Calculated properties

InAlP2 (No. 115), W-for-In substitution by HSE06 hybrid DFT -> d_NN(W–P) at q = +2 2.34 Å, magnitude of the W displacement from its lattice site for defect charge +2 0.02 Å, d_NN(W–P) at q = +1 2.38 Å, magnitude of the W displacement from its lattice site for defect charge +1 0.02 Å, d_NN(W–P) at q = 0 2.41 Å, magnitude of the W displacement from its lattice site for defect charge 0 0.03 Å